Computed values

We ran r2SCANh on ordered Mg0.5Cd0.5O (Pmmn) and found that its calculated widest gap near the Fermi level is 2.494 eV and its calculated gap between filled and empty levels is 2.494 eV.